We ran PBEsol on HgCd2Mg2S5 in #44 and found that its transverse acoustic velocity v_T in polycrystalline form is 1.979 km s⁻¹ and its Θ_D (elastic) is 230.5 K.
When Al4PAs3 in #25 is calculated with PBEsol, the transverse acoustic velocity v_T in polycrystalline form is 3.475 km s⁻¹ and the Θ_D (elastic) is 409.6 K.
We ran PBEsol on Pd2InAl in P63/mmc and found that its transverse acoustic velocity v_T in polycrystalline form is 2.329 km s⁻¹ and its Θ_D (elastic) is 305.4 K.
When Ga2MgGeN4 in #6 is calculated with PBEsol, the transverse acoustic velocity v_T in polycrystalline form is 4.186 km s⁻¹ and the Θ_D (elastic) is 612.9 K.
We ran HSE06 on Na3H2F in #71 and found that its transverse acoustic velocity v_T in polycrystalline form is 3.556 km s⁻¹ and its Θ_D (elastic) is 492.7 K.
We ran PBEsol on Mo2RhCo in Pmmm and found that its transverse acoustic velocity v_T in polycrystalline form is 3.523 km s⁻¹ and its Θ_D (elastic) is 492.7 K.
When PdCuZr4As6 in #121 is calculated with PET-OMat-S (machine-learned potential), the transverse acoustic velocity v_T in polycrystalline form is 2.094 km s⁻¹ and the Θ_D (elastic) is 263.7 K.
When Tl3Y2LaS3TeSe2 in #8 is calculated with MACE-MPA-0 (machine-learned potential), the transverse acoustic velocity v_T in polycrystalline form is 1.575 km s⁻¹ and the Θ_D (elastic) is 167.8 K.